DFT results

3C-SiC (space group F-43m), Se on C's site, charge +2, no free-carrier scattering
functional: r2SCAN + T-matrix and Boltzmann transport
remark: this method missed its lab check on dopants that give free carriers; the defect's scattering is probably a little low; may not be converged in the phonon mesh
lattice thermal conductivity at 300 K (1e17 defects/cm³): 502 W/(m K)
lattice thermal conductivity at 300 K (1e18 defects/cm³): 481 W/(m K)
lattice thermal conductivity at 300 K (1e19 defects/cm³): 389 W/(m K)
lattice thermal conductivity at 300 K (1e20 defects/cm³): 216 W/(m K)